Compound  Space group  System  Method  Remark  Result
NbHfC$_2$  P$\bar{6}$m2  (11$\bar{2}$0) face, thickness t = 9.6 Å  r2SCAN meta-GGA  -  DOS within ~0.2 eV of E$_F$ 0.604 states/eV per atom
NbSiAs  P4/nmm  -  SCAN  -  DOS within ~0.4 eV of E$_F$ 0.220 states/eV per atom
BiSbS$_3$  P$\bar{1}$  neutral S antisite on the Sb site, 30-atom supercell, referenced to the pure elements  DFT-LDA  doubtful: it includes the strain energy of another functional's geometry  E$_{form}$ 1.38 eV
Sc2ZnGeO6  R3  neutral Zn-on-Sc antisite (site 1 of 2), 40-atom cell  r2SCAN meta-GGA  -  net spin magnetisation per cell 1 μ_B; highest spin moment of any atom 0.133 μ_B